Calculations on GeSb2S4 (I-4m2) with PBE yield a calculated density of 4.475 g cm⁻³, an average nearest-neighbor distance ⟨dNN⟩ of 2.720 Å, an a of 5.501 Å, a c of 10.90 Å and an avg. 1NN shell distance (S site) of 2.742 Å. With PET-OMat-S (machine-learned potential), we obtain for monoclinic ordered Hf₀.₂₅Ti₀.₇₅O₂ (C2/m, no. 12) (-1.6% [001] uniaxial strain) an atomic volume of 11.1 Å^3/atom. Calculations on zinc-blende SiC (biaxially strained by +2% in the (111) plane) with LDA yield a calculated electronic band gap of 1.19 eV. Experimentally, unstrained SiC (β, sphalerite, F-43m) has a band gap of 2.3 eV (298 K). Calculations on a 2D sheet of SnS₂ (biaxial strain ε∥ = +1.5%) with PBEsol (remark: without LO-TO splitting) yield an ω_max(Γ) of 344 1/cm.